Simulation summary

We ran DFT-r2SCAN on the (001) surface of DyRu2SiC (space group Cmcm) (ending in half a plane of DySi over Ru) and found that its electron work function is 3.34 eV.

When a S-on-O substitution neighboring a Ti-on-Ga substitution (S<sub>O</sub>–Ti<sub>Ga</sub>) in beta-Ga<sub>2</sub>O<sub>3</sub> (space group C2/m, #12) is calculated with DFT-HSE06 (remark: S_O–Ti_Ga(+5) may not be converged), the (5+/3+) level relative to the valence band maximum is 0.97 eV and the (5+/3+) level's depth below the conduction band minimum is 3.22 eV.

We ran r²SCAN+rVV10 with HSE06 band edges on a Se-on-Zn antisite defect (Se<sub>Zn</sub>) in monoclinic HgZn<sub>2</sub>Se<sub>3</sub> (space group Cc, #9) (Wyckoff site 4a, x = 0.0, y = 0.42, z = 0.0) and found that its zero-phonon line energy E<sub>ZPL</sub> for capture of an electron by the defect with charge +1 is 0.90 eV, its Franck–Condon shift for electron capture at charge +1 is 0.40 eV, its average phonon energy ⟨ħω⟩ for electron trapping at a defect of charge +1 is 20 meV, its Huang–Rhys factor (lower bound) for electron capture in the +1 charge state is 20.1, its classical ΔE<sub>b</sub> for nonradiative electron capture at charge +1 is 0.16 eV and its peak photon energy emitted if electron capture by the +1 charge state is radiative is 0.50 eV.

When the (001) surface of tetragonal Cu<sub>2</sub>CrS<sub>4</sub> (space group P-42m, #111) (terminated by 2 S over Cu<sub>2</sub>Cr, from the bulk band edges) is calculated with DFT-HSE06, the VBM depth below vacuum is 5.98 eV.